First-principles data

Within r2SCAN meta-GGA, B at the Σ11 (113)[1-10] symmetric tilt grain boundary in fcc Au (most stable interstitial site, one solute atom per 0.71 nm²) (remark: this method missed its lab check) is found to have a segregation energy from an interstitial site in bulk Au (negative if bound) of -0.41 eV.